Computed values

rhombohedral ordered LiTa0.5Nb0.5O3 in R-3 / DFT (LDA) / calculated energy gap 2.81 eV